Calculated properties

## gas-phase reaction InH3(OMe2) → InH3 + Me2O
a collision-limit estimate on CCSD(T)//PBE0-D3(BJ) results
remark: not checked against measurements
upper-bound log10 k(p→∞) at 200 °C, with k in s⁻¹: 9.8
upper-bound log10 k(p→∞) at 300 °C, with k in s⁻¹: 10.9
upper-bound log10 k(p→∞) at 400 °C, with k in s⁻¹: 11.7

## w-GaN:Sc with Sc at 16.7% of cation sites, (0001)-oriented film at 0% epitaxial strain, biaxial, one Ga₄₀Sc₈N₄₈ special quasirandom structure, uniform switching through the hexagonal layered (h-BN-type) phase
r²SCAN+rVV10 results
VTS per cation: 22.43 Å³
transition-state c/a ratio: 1.530
theoretical band-gap energy (at the transition state): 2.43 eV

## β-Si₃N₄, nitrogen vacancy adjacent to a magnesium atom occupying a silicon lattice site, charge 0, spin 1/2, on the N site with 3 Si at a mean 1.73 Å, about Cs symmetry, nucleus: Si with 3 N at 1.69 Å, with the most spin
HSE06 results
remark: this charge is never the stable one; the isotropic part lacks core polarization
A_iso(²⁹Si): -145 MHz
anisotropic ²⁹Si hyperfine constant b (A∥ = a + 2b): -20.3 MHz

## N interstitial inside the layer of free-standing monolayer 2H-WS₂
HSE06 results
remark: the same atoms are lower as another defect; such sites, shapes and spins missed their lab check
M_tot (spin only, q = -1): 0.0 μB
nearest-neighbour N–S distance in charge state -1: 1.65 Å
Bader partial charge on the N atom, cell charge -1: -1.43 e

## cristobalite-like GeSe2 (I-42d), Cl on Se's site
r²SCAN+rVV10 with HSE06 band edges results
remark: this method missed its lab check
upper limit of the stable charge-state range: 1 e
lowest value of q among the stable charge states: -1 e

## polar orthorhombic HfO₂ with Si substituting for 6.25% of the cations, biaxially strained (0%) (111) film, single Hf₃₀Si₂O₆₄ SQS, coherent polarization reversal through the tetragonal structure
r²SCAN+rVV10 results
remark: this method missed its lab check; the tetragonal structure is distorted; real films switch at far lower fields
Ec,int from the path's maximum slope, forward direction: 10.6 MV/cm
ideal coercive field from the steepest point of the switching energy profile, backward: 8.2 MV/cm

## the gas-phase dissociative electron attachment e⁻ + B2Cl4 → BCl2BCl⁻ + Cl, parent molecule: diboron tetrachloride
PBE0-D3(BJ)//ωB97X-D3(BJ) results
remark: not checked against measurements; a ground state's spin is unsure
thermodynamic threshold energy at 0 K: 3.26 eV

## fcc Ag, substitutional iron
RPBE results
remark: a doubtful electronic state; the same calculation in PBEsol missed its lab check
isotropic elastic dipole (positive for lattice expansion): -2.2 eV